We ran DFT (PBEsol) on orthorhombic Sn3MoO8 (tin molybdenum oxide) (space group Immm) and found that its average volume per atom is 12.1 Å3/atom.
We ran DFT (PBEsol) on Nb substituting for Zr (site 2 of 2) in HfZr3O8 (space group P-4m2) (1 in 12) and found that its unit-cell parameter a is 3.578 Å, its lattice parameter c is 10.31 Å, its average distance from the dopant site to its 4 nearest neighbors is 2.000 Å and its relative change in volume per atom is -0.339 %.